| Crystal | Space group | Case | Method | Remark | Result |
|---|---|---|---|---|---|
| Ag12 Sb1 Sn3 | Pmm2, #25 | neutral Sn-on-Ag antisite defect (SnAg) (site 5 of 8), 32 atoms per supercell | r2SCAN | doubtful | density of states within about 0.4 eV of the Fermi energy 0.237 states/eV per atom |
| B2 C1 Ni2 Y1(1 0 0) surface | I4/mmm, #139 | 7.0 Å thick | PBE | - | work function 4.08 eV |
| Cd1 Mg1 O6 Sn2 | R3, #146 | N-for-O substitution (NO) (4-fold site), 16.7% N doping | LDA | - | total magnetization of the cell 1 μB; maximum spin magnetic moment on a single atom 0.650 μB |
| As2Se2S | C2/m | - | PBE+D3(BJ) | - | effective mass of electrons 0.27 mₑ |
| Ca1 O6 Sr1 Ti2 | I-42m, #121 | neutral Ti-on-Sr antisite defect (TiSr), 40 atoms per supercell | PBE | doubtful: the moment doesn't fit the electron count, so bands are partly filled on this k-mesh | calculated largest gap near EF 1.946 eV; calculated energy gap between occupied and unoccupied states 0.000 eV |
| monoclinic Cu2SnS3(0 1 0) surface | - | 17.1 Å thick | PBEsol | doubtful: the gap is so narrow that the bands may be crossed or inverted | calculated minimum direct band gap 0.062 eV |
| SrCuSb | P63/mmc | As substituting for Sb, 1 in 8 | PBEsol | - | density of states within about 0.4 eV of the Fermi energy 0.243 states/eV per atom |
| O2 W1 | - | (100)-cut slab, roughly 10 Å in thickness, outermost O sites occupied by Se | vdW-DF-cx | - | density of states within about 0.2 eV of the Fermi energy 0.498 states/eV per atom |